Simulation summary

When grattarolaite (Fe3PO7) is calculated with r2SCAN meta-GGA (remark: not the ground state), the lowest optical phonon at the zone centre (negative if imaginary) is 52.44 cm⁻¹.

When the Ir-Pd compound Ir2Pd (I4/mmm) (-1.5% uniaxial strain along [001]) is calculated with PET-MAD-S 1.6 (machine-learned potential), the lowest optical phonon at the zone centre (negative if imaginary) is 125.4 cm⁻¹.

When AuCo2BiO4 (C2/m) is calculated with PET-OMat-S (machine-learned potential), the bulk modulus is 151 GPa.

We ran PBE+U on lithium vanadium fluoride (Li5VF8) (Cmmm) and found that its volume is 10 Å³/atom.

We ran SevenNet-l3i5 (machine-learned potential) on RuMnO4 (Pmmm) (-1% biaxial strain in the (001) plane) and found that its volume is 10 Å³/atom.

When defect chalcopyrite HgGa2Se4 (I-4) (-1.5% uniaxial strain along [001]) is calculated with DFT-LDA, the mean electron mass is 0.10 m_e.

We ran PET-OMat-S (machine-learned potential) on yttrium ruthenium phosphide (YRu2P2) (I4/mmm) (-2% uniaxial strain along [001]) and found that its volume is 16 Å³/atom.

When CsMgF3 (Pm-3m) (+0.8% biaxial strain in the (001) plane) is calculated with HSE06@PBE, the theoretical smallest direct gap is 9.060 eV.

We ran DFT (PBEsol) on the Li-Mg-Pd-Sn compound LiMgPdSn (F-43m) and found that its elastic constant C44 is 69.76 GPa, its Poisson's ratio (Hill average) is 0.286, its longitudinal speed of sound in a polycrystal is 4.654 km/s, its transverse speed of sound in a polycrystal is 2.548 km/s and its elastic Debye temperature is 331.6 K.

When W2Ni3Si (P63/mmc) is calculated with DFT (PBE), the volume is 12 Å³/atom.

When CaF2 (calcium fluoride) (Pmc21) (+3.38% shear strain between [100] and [010]) is calculated with GW (G0W0@PBE), the theoretical smallest direct gap is 10.35 eV. Experimentally, unstrained CaF2 (fluorite, Fm-3m) has a smallest direct gap of 11.7 eV (single crystal, Γ15-Γ1 interband transition, above exciton peak, reflection spectra).

When Lu2Ge2O5 (P-3m1) (at 3 GPa) is calculated with r2SCAN meta-GGA, the theoretical smallest direct gap is 1.003 eV.

When a sheet of GaTe is calculated with DFT (PBEsol), the ionization energy is 5.4 eV.

We ran DFT (PBEsol) on Sn2GePb2 (Imm2) and found that its volume is 35 Å³/atom.

When a 2D form of PbSnGeTe4 (-0.8% biaxial strain in its plane) is calculated with DFT (PBE) (remark: doubtful), the work function is 5.1 eV.

When MgZnH3F (Amm2) is calculated with r2SCAN meta-GGA, the energy of formation is -0.8 eV/atom.

We ran r2SCAN meta-GGA on Li3FeN2 (lithium iron nitride) (Ibam) (at 4 GPa) and found that its density of states within about 0.4 eV of the Fermi level is 0.355 states/eV per atom, its spin polarisation near the Fermi level is 14.19 % and its largest spin moment on one atom is 1.425 μB.

We ran DFT-LDA on scandium indium oxide (ScInO3) (R3c) and found that its lowest optical phonon at the zone centre (negative if imaginary) is 144.6 cm⁻¹.

When zinc tin oxide (Zn6SnO8) (Fm-3m) is calculated with r2SCAN meta-GGA, the lowest optical phonon at the zone centre (negative if imaginary) is 61.39 cm⁻¹.

When MnCoNi6 (C2/m) (-1% biaxial strain in the (001) plane) is calculated with DFT (PBE), the longest distance from Co to its first shell of neighbours is 2.497 Å and the strain normal to the (001) plane is 0.949 %.

We ran DFT-LDA on CuAlBr4 (copper(I) tetrabromoaluminate) (Cmmm) (remark: doubtful: it includes the strain energy of another functional's geometry) and found that its energy of formation is -1.0 eV/atom.

When In4N3Sb (P3m1) is calculated with optB88-vdW, the energy of formation is 0.0 eV/atom.

We ran revPBE on Mn (manganese) (Im-3m) (remark: not the ground state) and found that its net moment is 0.9 μB/atom.

We ran WC on Cs (P63/mmc) and found that its density of states within about 0.2 eV of the Fermi level is 1.244 states/eV per atom and its mean Fermi velocity is 5.324 10⁵ m/s.

When GeSi5N8 (Pm) (-3.6% biaxial strain in the (100) plane) is calculated with r2SCAN meta-GGA, the energy relative to the unstrained cell is 44.60 meV/atom and the mean in-plane stress, positive in tension is -19.21 GPa.

When Mo4Se5Te3 (Pm) is calculated with PBE+D3(BJ), the hole mass (harmonic mean over directions) is 1.317 m_e, the shear modulus (Hill average) is 39.07 GPa, the Young's modulus (Hill average) is 93.43 GPa and the Poisson's ratio (Hill average) is 0.196.

We ran DFT (PBE) on ZnO (F-43m) (at 3 GPa) and found that its lattice constant a is 4.595 Å, its density is 5.573 g/cm³, its mean distance to the nearest neighbour is 1.990 Å and its mean distance from the O site to its 4 nearest neighbours is 1.990 Å. When ZnO (zinc blende, F-43m) at ambient pressure is measured, a = 4.463 Å. When ZnO (zincite, P63mc) at ambient pressure is measured, the density is 5.66 g/cm³ (293 K).

We ran DFT (PBEsol) on Ni2Cu (I4/mmm) (+1% biaxial strain in the (001) plane) and found that its volume is 11 Å³/atom.

When a 2D form of GaSb (gallium antimonide) is calculated with DFT (PBE), the lattice constant a is 4.456 Å, the mean distance to the nearest neighbour is 2.573 Å and the height between the outermost atoms is 0.000 Å.

When zirconium tantalum niobium nitride (ZrTa3Nb4N8) (P3m1) (+1.5% biaxial strain in the (0001) plane) is calculated with DFT (PBE), the volume is 11 Å³/atom.

When the Ni-Ga-Al compound Ni4GaAl3 (P4/mmm) is calculated with PET-OMat-S (machine-learned potential), the bulk modulus is 157 GPa.

When Ru2IrNi (P-6m2) is calculated with r2SCAN+rVV10, the volume is 13 Å³/atom.